First-principles data

| formula | space group | case | theory | remark | result |
|---|---|---|---|---|---|
| tetragonal ordered In0.4Ga0.6As0.8P0.2 | I-4m2 | - | PET-MAD-S 1.6 (machine-learned potential) | without LO-TO splitting | highest optical phonon frequency at Γ 331 cm-1 |
| NbWTiC3 | Cm | - | DFT (PBEsol) | doubtful | EPC constant λ 1.520; 300 K electron mean free path 1.118 nm |
| LiSn2Br5 | P-1 | on the lattice of LiSn2Cl5 | HSE06 hybrid DFT | - | frequency of the lowest Γ-point optical mode (negative values denote imaginary frequencies) -89.98 cm-1 |
| orthorhombic WMoRuPt | Pmmm | with the lattice vectors of NbMoRuPt | r2SCAN meta-GGA | - | intrinsic resistivity at 300 K 15.4 μΩ-cm |
| monoclinic HgGa2S2Se2 | C2 | under 1 GPa pressure | HSE06 hybrid DFT | - | calculated band gap 2.20 eV |
| ZrTaSi2O7 | C2 | - | r2SCAN meta-GGA | doubtful: a missing or small moment may come from starting with too little spin, or none | formation energy -2.83 eV atom⁻¹ |
| tetragonal ordered MgS0.6Se0.4 | I-4m2 | - | DFT-LDA | without LO-TO splitting | highest optical phonon frequency at Γ 394 cm-1 |
| monoclinic BaZnF5 | C2/c | - | DFT (PBEsol) | - | formation energy -2.61 eV atom⁻¹ |